Computed values

Within PBEsol on HSE06 geometries, a germanium–oxygen defect pair (Ge$_{\mathrm{Ga}}$–O$_{\mathrm{i}}$) in beta-gallium oxide (charge 0, spin 1/2, on the Ga site with 4 O at a mean 1.84 Å, about C1 symmetry, nucleus: O with 1 Ge at 1.80 Å and 2 Ga at 1.92 to 1.94 Å, 2.47 Å from the atom with the most spin) (remark: this charge is never the stable one) is found to have an isotropic ¹⁷O hyperfine coupling a of -9.87 MHz, an axial ¹⁷O hyperfine coupling b (A∥ = a + 2b) of -5.68 MHz, a quadrupole coupling eQVzz/h of ¹⁷O of 6.33 MHz and a net spin on the atom (in its Voronoi cell) of 0.031 electrons.
Within LAK on r²SCAN geometries, a Zn atom (bonded to 4 O; 2.52 Å from the defect) at interstitial H (charge -1; as a hydroxyl; nearest metals Zn at 2.4 Å, Zn at 2.5 Å, Ga at 2.6 Å, Ga at 2.7 Å and Zn at 2.7 Å) in Ga-Zn-O in the amorphous phase (Ga:Zn at. ratio 1:1) (remark: such values missed their lab check; a learned potential made the glass; metals trap two of the electrons; includes a lasting rearrangement of the glass) is found to have a quadrupole coupling C_Q of ⁶⁷Zn of -26.6 MHz.
Within PBEsol on r²SCAN geometries, Y migration by the vacancy mechanism in ZrB2 (space group P6/mmm) (on Zr's site, paired with a vacancy of Zr) (remark: not checked against measurements; activation energies built on it missed their lab check) is found to have a migration barrier (within the (001) plane) of 6.09 eV, a upper bound on the migration barrier (in all three dimensions) of 8.85 eV and a top of the highest hop in which the guest moves (above the lowest guest-vacancy pair) of 4.86 eV.
A vacancy on the oxygen sublattice (V$_{\mathrm{O}}$) in θ-alumina (space group #12) (3-fold Al-coordinated O site, mean distance 1.83 Å, total magnetic moment 1 μB for q = +1 and 0 μB for q = 0, metastable configuration for q = 0) was studied in DFT-r2SCAN (remark: one charge is never the lowest (negative U); such values missed their lab check), where its relaxation energy (charge +1, from the geometry of charge 0) equals 1.57 eV, its Huang Rhys factor (charge +1, from the geometry of charge 0) equals 29, its effective phonon energy (charge +1, along the +1/0 configuration coordinate) equals 47 meV, its relaxation energy (charge 0, from the geometry of charge +1) equals 1.51 eV, its Huang Rhys factor (charge 0, from the geometry of charge +1) equals 27 and its effective phonon energy (charge 0, along the +1/0 configuration coordinate) equals 48 meV.
the reaction Hf(CH3)2Cp2(g) + 2 SiH2I2(g) → HfSi(s) + 2 CpH(g) + SiI4(g) + 1/2 C2H4(g) + H2(g) + CH4(g) was studied in rev-vdW-DF2 (remark: this method missed its lab check, putting depositions too far uphill), where its electronic reaction energy equals 0.41 eV, its reaction free energy with each gas at 1 bar (200 °C) equals -0.98 eV, its reaction free energy with each gas at 1 bar (300 °C) equals -1.27 eV and its reaction free energy with each gas at 1 bar (400 °C) equals -1.56 eV.
Within harmonic transition-state theory on r²SCAN+rVV10//rev-vdW-DF2, SiH$_{2}$Cl$_{2}$(ads) → SiHCl$_{2}$(ads) + H(ads) on Si-terminated tetragonal WSi$_{2}$(112), N(CH$_{3}$)$_{2}$-precovered at 4.0 nm⁻² (supercell area of 1.24 nm²) (remark: the same calculation in rev-vdW-DF2 missed its lab check on clean surfaces' barriers; the barrier may be too high, as the path starts above the reactants' lowest state) is found to have a log10 of the forward rate constant in s⁻¹ (200 °C) of 3.1, a log10 of the forward rate constant in s⁻¹ (300 °C) of 4.5, a log10 of the forward rate constant in s⁻¹ (400 °C) of 5.5, a log10 of the backward rate constant in s⁻¹ (300 °C, per site at unit coverages) of -0.2 and a log10 of the reaction probability per collision from the gas (300 °C, if the layer doesn't block it) of -8.4.
Within HSE06-D3(BJ)//r²SCAN+rVV10, the reaction Hf* + 4 Cl* + dmpe(g) → Hf vacancy + HfCl4(dmpe)(g) (dmpe = 1,2-bis(dimethylphosphino)ethane) at a top Hf atom (originally bonded to 4 O and 3 Cl) on chlorinated m-HfO$_{2}$(-111) with 9.2 Cl/nm² (1.31 nm² supercell) (remark: not checked against measurements; includes the strain of a crowded layer; may include a rearrangement of the surface) is found to have an overall reaction energy per atom removed of -0.22 eV.
Within r²SCAN+rVV10, a single W adatom on one layer of pseudomorphic Au on Ru(0001) (remark: this method missed its lab check on metal adatoms; functionals disagree on its spin; the added element's arrangement is assumed; one such structure, met by chance) is found to have an adsorption energy from the free atom, once it has entered or rearranged the surface of -6.903 eV.
Within rev-vdW-DF2, the reaction Al(N(CH3)3)* → Al* + N(CH3)3* on Al/Cu-terminated η2-CuAl(001) (axes b < c < a) is found to have a Al-N distance in the transition state (breaking bond) of 3.29 Å, a magnitude of the transition state's imaginary frequency (rigid slab) of 38 cm-1, a net Bader charge on the adsorbate in the transition state of 0.26 e and a zero-point correction to the forward barrier of -0.06 eV.
A lithium–beryllium defect pair (Li$_{\mathrm{Ga}}$–Be$_{\mathrm{i}}$) in wurtzite gallium nitride (space group #186) (charge +1, spin 1/2, about Cs symmetry, nucleus: Ga with 4 N at 1.94 to 1.95 Å, 4.73 Å from the atom with the most spin, mean of 2 alike) was studied in DD-PBE0 on HSE06 geometries, where its quadrupole coupling eQVzz/h of ⁶⁹Ga equals -3.32 MHz and its net spin on the atom (in its Voronoi cell) equals 0.003 electrons.
the aqueous-phase attack of the H$_{2}$PO$_{4}$⁻ ion that cleaves the Si–N bond of Si(NHSiH$_{3}$)$_{2}$(NH$_{2}$)-NHSiH$_{3}$ (a cluster representing silicon nitride) (3 additional explicit H₂O, etchant at 1 mol L⁻¹, associative reaction path) was studied in ωB97M-V/C-PCM//B3LYP-D4 (remark: this method missed its lab check; the change with temperature is unreliable; ωB97M-V's Si-N barriers are far below those from measured etch rates), where its log10 of the Eyring rate per bond in s⁻¹ (80 °C, 1 mol/L of etchant) equals 3.6 and its log10 of the Eyring rate per bond in s⁻¹ (160 °C, 1 mol/L of etchant) equals 3.3.
Within PBEsol ΔSCF on HSE06 geometries, an O atom (bonded to 3 Al at 1.79 to 1.85 Å; 2.6 Å from the defect's centre; 1.1 Å into the amorphous Al2O3 from the interface at the N face (000-1) of GaN) at an N vacancy (charge +1; 0.9 Å into the GaN from the interface at the N face (000-1) of GaN) in a stack of Al$_{2}$O$_{3}$ on (0001)-oriented GaN (remark: atoms' shifts narrowly missed their lab check; one small model of the interface; the glass has partly ordered) is found to have a core-level O 1s binding-energy shift (relative to the mean line inside the amorphous Al2O3 without the defect) of 0.97 eV, an initial-state part of the O 1s shift (relative to the mean line inside the amorphous Al2O3 without the defect) of 1.29 eV and a final-state (screening) part of the O 1s shift (relative to the mean line inside the amorphous Al2O3 without the defect) of -0.32 eV.
Within HSE06 on r²SCAN geometries, a Zn atom (bonded to 4 O; 1.94 Å from the defect) at an O vacancy (charge +2; the missing O was bonded to 1 In and 2 Zn; nearest metals Zn at 1.9 Å, Zn at 2.2 Å, Zn at 2.6 Å, In at 3.0 Å and In at 3.4 Å) in non-crystalline In–Ga–Zn oxide with [In]:[Ga]:[Zn] = 1:1:4 (remark: such values missed their lab check; a learned potential made the glass) is found to have a quadrupole coupling C_Q of ⁶⁷Zn of 44.7 MHz.
Within DFT-r2SCAN, an In atom (bonded to 5 O and 1 H; to 5 O without the defect; 2.34 Å from the defect) at interstitial H (charge -1; as H on metal; nearest metals Ga at 1.6 Å, In at 2.3 Å, Ga at 3.0 Å, In at 3.1 Å and Ga at 3.2 Å) in In-Ga-O in the amorphous phase (In:Ga at. ratio 1:5) (remark: not checked against measurements; a learned potential made the glass; usually not the lowest form at this charge; without the cell's charged background, about 0.2 eV higher per unit of positive charge; with the core hole its sign may differ) is found to have an initial-state In 1s binding-energy shift (relative to its element's mean in the defect-free film) of 0.47 eV and an initial-state In 1s binding-energy shift (relative to the same atom without the defect) of 0.05 eV.
Within DFT-HSE06, a zirconium–vacancy defect pair (Zr$_{\mathrm{Al}}$–V$_{\mathrm{Al}}$) in 2H-aluminum nitride (charge 0, spin 1, about Cs symmetry, nucleus: N with 4 Al at 1.89 to 1.90 Å, 2.89 Å from the atom with the most spin, mean of 2 alike) is found to have an isotropic ¹⁴N hyperfine coupling a of 2.08 MHz, an axial ¹⁴N hyperfine coupling b (A∥ = a + 2b) of 1.11 MHz, a quadrupole coupling eQVzz/h of ¹⁴N of -0.03 MHz, a net spin on the atom (in its Voronoi cell) of 0.037 electrons, a net s spin on the atom (in its PAW sphere) of 0.002 electrons and a net p spin on the atom (in its PAW sphere) of 0.028 electrons.
The reaction O-Ta(NMe2)4* + NH2 → O-Ta(NMe2)3(NMeCH2)* + NH3 (hydrogen abstraction by a radical; following O-H* + Ta(NMe2)5 → O-Ta(NMe2)4* + HNMe2; the grafted Ta is bonded to one O of the surface) on α-cristobalite SiO2(101) with 4.9 single silanols per nm² (1.63 nm² cell) was studied in HSE06-D3(BJ)//r²SCAN+rVV10, where its computed gap of the thin slab with its surface states (before the step) equals 4.71 eV, its highest occupied level of the slab (before the step, relative to vacuum) equals -5.67 eV, its lowest unoccupied level of the slab (before the step, relative to vacuum) equals -0.96 eV, its computed gap of the thin slab with its surface states (at the transition state) equals 2.45 eV, its computed gap of the thin slab with its surface states (after the step, with any gaseous product gone) equals 2.08 eV and its highest occupied level of the slab (after the step, with any gaseous product gone, relative to vacuum) equals -3.67 eV.
A surface Zr atom (bonded to 6 O, and to N of the adsorbate; 1.1 Å below the adsorbate-free surface's top heavy atom) beside intact adsorbed HNMe2 on bare, unpassivated (-111) surface of the monoclinic polymorph of ZrO$_{2}$ (adsorbate coverage of 0.75 per nm²) was studied in r²SCAN ΔSCF on r²SCAN+rVV10 geometries (remark: its lab check passed, but had no case like this; its calibration, in a metal, may not carry over; less sure for a transition metal in a compound), where its core-level Zr 3d5/2 binding energy (from the vacuum level of the adsorbate-free surface, calibrated to one measured line) equals 186.84 eV.
An O atom (bonded to 3 In and 1 Ga at 1.95 to 2.30 Å) in In-Ga-O in the amorphous phase (In:Ga at. ratio 2:1) (sample 4, generated by quenching, no defect introduced) was studied in r²SCAN with semicore states (remark: such values missed their lab check; a learned potential made the glass), where its quadrupole coupling C_Q of ¹⁷O equals 2.71 MHz.
A magnesium substitutional (Mg$_{\mathrm{Ge}}$) in diamond-cubic germanium (experimental lattice parameters, q = -1, S = 1/2, approximately Cs symmetry) was studied in r²SCAN on HSE06 geometries (remark: not fully relaxed; probably depends on the cell's size; sensitive to the k-mesh), where its net spin on all the Ge atoms equals 0.94 electrons and its net spin on all the Mg atoms equals 0.06 electrons.
a Ga dangling bond (backed by three N) near the interface of SiO2 on GaN(1-100) (0.7 Å into the GaN from interface 2, total charge +1, reaction: Ga-H + H on an anion → bare Ga + H2) was studied in DFT-HSE06 (remark: one path at one site in one model; not checked against measurements), where its reverse barrier equals 0.30 eV.
Within r²SCAN with a full core hole, an O atom (neighbours Zn at 2.00 Å (which has 4 O), Zn at 2.00 Å (4 O), Zn at 2.09 Å (4 O), In at 2.16 Å (5 O); 3.21 Å from the defect) at an O vacancy (charge 0; the missing O was bonded to 2 In and 2 Zn; nearest metals In at 1.5 Å, In at 2.0 Å, Zn at 2.5 Å, Zn at 2.9 Å and Zn at 3.0 Å) in In-Zn-O in the amorphous phase (In:Zn at. ratio 1:3) (broadened by 1 eV, energy scale aligned to the experimental peak of ZnO) (remark: not checked against measurements; a learned potential made the glass; includes a lasting rearrangement of the glass) is found to have a peak cross-section of the O K-edge absorption (1st of 2 peaks) of 1.14 Mb and a peak cross-section of the O K-edge absorption (2nd of 2 peaks) of 0.45 Mb.
R3m InGaZnO$_{4}$ with 11.1% of the Zn atoms replaced by Tl (1.4×10²¹ cm⁻³) (Ga and Zn ordered into separate layers, periodic impurities in the neutral charge state, lattice vectors from r2SCAN before doping, SOC off) was studied in DFT-r2SCAN (remark: not checked against measurements), where its shift on doping of the lowest level into which the conduction band edge splits equals -0.296 eV, its spectral weight of the lowest level into which the conduction band edge splits equals 90 %, its shift on doping of the second-lowest level into which the conduction band edge splits equals 1.626 eV and its spectral weight of the second-lowest level into which the conduction band edge splits equals 9 %.
Within r²SCAN+rVV10, the reaction Se-Se + HBr → Se-Br + H-Se of one molecule with one Se-Se bond in vitreous GeSe$_{2}$ (at one 2.41 Å bond picked for a low transition state, with the attacked Se bonded to 1 Ge and 1 Se, and the leaving Se to 1 Ge and 1 Se at an angle of 86° to the bond, with the molecule beside it, before it reacts) (remark: a learned potential made the glass) is found to have a Bader charge of the attacked Se of -0.22 e, a Bader charge of the leaving Se of -0.33 e, a Bader charge of the molecule's Br of -0.28 e and a Bader charge of the transferred H of 0.18 e.
A Ga atom (bonded to 4 O; 3.33 Å from the defect) at interstitial H (charge -1; as a hydroxyl; nearest metals Ga at 2.4 Å, Zn at 2.5 Å, Zn at 3.1 Å, Ga at 3.1 Å and Zn at 3.2 Å) in amorphous Ga-Zn oxide (Ga:Zn = 2:1) was studied in LAK on r²SCAN geometries (remark: such values missed their lab check; a learned potential made the glass; it may ionize in a larger cell; metals trap two of the electrons), where its quadrupole coupling C_Q of ⁷¹Ga equals 29.1 MHz.